compound, space group, case, method, remark, result
TaCo7, Fm-3m, -, PBEsol+DMFT, -, highest long-lived on-site d-electron moment in the paramagnetic (PM) phase 0.838 μB; largest equal-time local magnetic moment of any d shell 1.678 μB
chalcopyrite CdGeP2, I-42d, "Ni substituting for Ge, 1 in 8", PBEsol+DMFT, -, highest long-lived on-site d-electron moment in the paramagnetic (PM) phase 0.126 μB; largest equal-time local magnetic moment of any d shell 0.885 μB
CuZrI6, C2, "neutral missing zirconium atom, supercell of 32 atoms", PBEsol+DMFT, -, highest long-lived on-site d-electron moment in the paramagnetic (PM) phase 0.019 μB; largest equal-time local magnetic moment of any d shell 0.211 μB
ZrFeCo4, F-43m, "Zn substituting for Fe, 1 in 4", PBEsol+DMFT, -, highest long-lived on-site d-electron moment in the paramagnetic (PM) phase 2.650 μB; largest equal-time local magnetic moment of any d shell 2.824 μB
Fe4Pt3Pd, P4/mmm, "neutral missing palladium atom, supercell of 32 atoms", PBEsol+DMFT, -, highest long-lived on-site d-electron moment in the paramagnetic (PM) phase 2.654 μB; largest equal-time local magnetic moment of any d shell 2.863 μB
Ba2TiNbO6, P4/mmm, -, PBEsol+DMFT, -, highest long-lived on-site d-electron moment in the paramagnetic (PM) phase 0.181 μB; largest equal-time local magnetic moment of any d shell 1.469 μB; effective mass enhancement 1.218
Ru6Ge2Si, P-62m, -, PBEsol+DMFT, -, highest long-lived on-site d-electron moment in the paramagnetic (PM) phase 0.212 μB; largest equal-time local magnetic moment of any d shell 1.552 μB; effective mass enhancement 1.249
Co3Cu2Al2, R3m, -, PBEsol+DMFT, -, highest long-lived on-site d-electron moment in the paramagnetic (PM) phase 1.113 μB; largest equal-time local magnetic moment of any d shell 1.712 μB; effective mass enhancement 2.857
pyrochlore-type In2Si2O7, -, "niobium substituting for silicon, 1-in-8 replacement", PBEsol+DMFT, -, highest long-lived on-site d-electron moment in the paramagnetic (PM) phase 0.412 μB; largest equal-time local magnetic moment of any d shell 1.427 μB
MnPd4Al5(110) slab, P4/mmm, slab thickness = 4.3 Å, PBEsol+DMFT, -, highest long-lived on-site d-electron moment in the paramagnetic (PM) phase 3.679 μB; largest equal-time local magnetic moment of any d shell 3.788 μB
CaSc4NiO8, R3m, "F substituting for O (next to 1 Ni and 3 Sc), 1 in 16", PBEsol+DMFT, -, highest long-lived on-site d-electron moment in the paramagnetic (PM) phase 1.887 μB; largest equal-time local magnetic moment of any d shell 1.923 μB
inverse trirutile Cr2WO6(100) slab, -, slab thickness = 4.6 Å, PBEsol+DMFT, not the ground state, highest long-lived on-site d-electron moment in the paramagnetic (PM) phase 2.868 μB; largest equal-time local magnetic moment of any d shell 3.019 μB
HfCrRuAl, F-43m, "molybdenum substituting for chromium, 1-in-8 replacement", PBEsol+DMFT, -, highest long-lived on-site d-electron moment in the paramagnetic (PM) phase 3.152 μB; largest equal-time local magnetic moment of any d shell 3.437 μB
CoNi5S8, I-4m2, -, PBEsol+DMFT, -, highest long-lived on-site d-electron moment in the paramagnetic (PM) phase 0.253 μB; largest equal-time local magnetic moment of any d shell 1.545 μB
TiCoSi, P-62m, "Mg substituting for Ti, 11.1% Mg", PBEsol+DMFT, -, highest long-lived on-site d-electron moment in the paramagnetic (PM) phase 0.170 μB; largest equal-time local magnetic moment of any d shell 1.611 μB
Co4PdSe8, I-4m2, "neutral missing selenium atom (4-fold site), supercell of 26 atoms", PBEsol+DMFT, -, highest long-lived on-site d-electron moment in the paramagnetic (PM) phase 0.170 μB; largest equal-time local magnetic moment of any d shell 1.426 μB